First-principles data

HSE06 run on interstitial B in a TiN(001)/a-HfO2/TiN(001) stack, at interface 1, 1.3 Å away from the last atomic plane of the electrode, 8.6×10¹³ cm⁻² (remark: one site in one model) finished: Bader electrons gained by the electrode from the defect = 0.73, net Bader charge of the B atom = 1.00 e
LAK run on Mg on Hf's site in a stack of amorphous HfO2 and amorphous SiO2 between TiN(001) electrodes with 1.7 more O per nm², 2.5 Å from the electrode's outer plane at interface 1 (with the amorphous HfO2), at a site bonded to 1 N + 6 O, 8.6×10¹³ per cm² (remark: one site in one model) finished: Bader electrons gained by the electrode from the defect = -0.89, net Bader charge of the Mg atom = 1.75 e